Computed values

| crystal | symmetry | case | method | result |
|---|---|---|---|---|
| Sr3TiIrO7 | I4mm | - | r²SCAN | μ0M 0.073 T; spin polarization at the Fermi level -76 % |
| CaScPt2Zn | I-4m2 | - | r²SCAN | average interband ε₂ between 800 and 2500 nm 25 |
| monoclinic K4V2O5Se2 | C2/m | - | r²SCAN | volume 22.0 Å^3/atom |
| orthorhombic Pr3MoO7 | P212121 | - | r²SCAN+U | mean Mo spin moment together with the spin it induces in its surroundings 1 μ_B |
| orthorhombic NiPt5 | Cmmm | - | r²SCAN + SOC | magnetocrystalline anisotropy constant 1.93 MJ/m³; magnetic anisotropy ΔE 1.1 meV per magnetic atom |
| rhombohedral Ba2In15Bi2 | R-3m | - | r²SCAN | mean Bader basin volume V_Bader of Ba 30.5 Å^3; mean Bader basin volume V_Bader of In 28.5 Å^3; mean Bader basin volume V_Bader of Bi 33.9 Å^3 |
| tetragonal K2MnH5 | P4/mmm | - | r²SCAN | mean Bader basin volume V_Bader of K 21.7 Å^3; mean Bader basin volume V_Bader of Mn 11.8 Å^3; mean Bader basin volume V_Bader of H 12.6 Å^3 |
| tetragonal ZrInAl2 | P4/mmm | - | r²SCAN | number of electrons in occupied 3p states per Al atom 2.0; centroid of the occupied Al 3p PDOS (EF = 0) -4.05 eV |
| hexagonal chromium dinitride | P-6m2 | - | r²SCAN | elastic modulus c11 556 GPa; elastic modulus c12 169 GPa; elastic modulus c13 149 GPa; elastic modulus c33 1240 GPa; elastic modulus c44 253 GPa |
| monoclinic calcium metagermanate | C2/c | - | r²SCAN | distance between the nearest germanium and oxygen atoms 1.71 Å; distance between the nearest calcium and oxygen atoms 2.28 Å |
| KCaTiCl6 | C2/c | - | HSE06 | computed direct band gap 2.80 eV |
| Li12UN6 | R-3 | - | r²SCAN | formation energy relative to the convex hull 0.0 meV/atom; cohesive energy per atom 3.55 eV/atom; density 3.36 g/cm3; formation energy per atom including spin-orbit coupling -0.762 eV/atom |
| tetragonal Cu12AuGa3 | P4/mmm | - | r²SCAN | mean Bader basin volume V_Bader of Cu 11.8 Å^3; mean Bader basin volume V_Bader of Au 18.0 Å^3; mean Bader basin volume V_Bader of Ga 12.8 Å^3 |
| tetragonal Sc2NbRu5Si2 | P4/mbm | - | r²SCAN | enthalpy of formation -0.73 eV/atom |
| monoclinic Co5Ir2 | C2/m | - | r²SCAN | number of electrons in occupied 3d states per Co atom 7.7; centroid of the occupied Co 3d PDOS (EF = 0) -2.99 eV; number of electrons in occupied 5d states per Ir atom 8.1; centroid of the occupied Ir 5d PDOS (EF = 0) -3.55 eV |
| LaNiSb3 | Pbcm | 121Sb Mössbauer spectrum | r²SCAN | average Mössbauer isomer shift (IS) referenced to InSb -0.58 mm/s |